Computed values

## La5TaN6 (space group C2/m)
r2SCAN results
unscreened Drude plasma energy: 3.55 eV
unscreened plasma energy (minimum over polarisation directions): 3.29 eV
lowest volume plasmon energy Ep: 1.47 eV
transparency window width above the plasmon energy: 0.18 eV
αs (opaque sample): 65 %
luminous transmittance of a 10 nm thick film: 66 %

## W3Mo (space group Cmmm)
r2SCAN results
unscreened Drude plasma energy: 7.58 eV
unscreened plasma energy (minimum over polarisation directions): 7.51 eV
lowest volume plasmon energy Ep: 15.71 eV
αs (opaque sample): 37 %
luminous transmittance of a 10 nm thick film: 16 %
energy width ΔE of the hyperbolic window: 0.00 eV

## LaSc4Ag5 (space group P4/mmm)
r2SCAN results
unscreened Drude plasma energy: 4.44 eV
unscreened plasma energy (minimum over polarisation directions): 2.93 eV
lowest volume plasmon energy Ep: 11.10 eV
plasmonic figure of merit −ε′/ε″ at 633 nm: 0.33
αs (opaque sample): 39 %
luminous transmittance of a 10 nm thick film: 44 %

## La2NiIrB2N2 (space group P-4m2)
r2SCAN results
unscreened Drude plasma energy: 4.15 eV
unscreened plasma energy (minimum over polarisation directions): 3.85 eV
lowest volume plasmon energy Ep: 12.18 eV
αs (opaque sample): 53 %
luminous transmittance of a 10 nm thick film: 37 %
energy width ΔE of the hyperbolic window: 0.00 eV

## YbZr2H7 (space group I4mm)
r2SCAN results
unscreened Drude plasma energy: 2.67 eV
unscreened plasma energy (minimum over polarisation directions): 0.54 eV
lowest volume plasmon energy Ep: 18.18 eV
αs (opaque sample): 52 %
luminous transmittance of a 10 nm thick film: 41 %
energy width ΔE of the hyperbolic window: 0.00 eV

## Au5In4 (space group C2/m)
r2SCAN results
unscreened Drude plasma energy: 6.89 eV
unscreened plasma energy (minimum over polarisation directions): 6.39 eV
lowest volume plasmon energy Ep: 9.78 eV
plasmonic figure of merit −ε′/ε″ at 633 nm: 1.0
αs (opaque sample): 22 %
luminous transmittance of a 10 nm thick film: 21 %

## ScRh4 (space group I4/m)
r2SCAN results
unscreened Drude plasma energy: 3.99 eV
unscreened plasma energy (minimum over polarisation directions): 3.62 eV
lowest volume plasmon energy Ep: 9.81 eV
plasmonic figure of merit −ε′/ε″ at 633 nm: 0.37
αs (opaque sample): 29 %
luminous transmittance of a 10 nm thick film: 10 %

## Sc3Sb2S (space group P-3m1)
r2SCAN results
unscreened Drude plasma energy: 3.23 eV
unscreened plasma energy (minimum over polarisation directions): 2.18 eV
lowest volume plasmon energy Ep: 16.89 eV
αs (opaque sample): 56 %
luminous transmittance of a 10 nm thick film: 34 %
energy width ΔE of the hyperbolic window: 0.13 eV